DFT results

Si: the Si(001) surface with 1 Si and 4 H added, structure 3cf9a2 by r2SCAN meta-GGA -> energy from the start -2.26 eV
HfO2: monoclinic HfO2 with 1 C, 1 N and 1 H added, and 1 O removed, structure 05b69b by r2SCAN meta-GGA -> energy from the start -1.34 eV